Within r2SCAN+rVV10 and r2SCAN, antifluorite rubidium sulfide is found to have a Frohlich constant for electrons of 2.11, a polaron binding energy E_pol (electron) of 57 meV, a polaron mass for electrons of 0.53 m₀, a hole–LO-phonon Fröhlich coupling αh of 7.25 and a ⟨ħω_LO⟩ of 26 meV.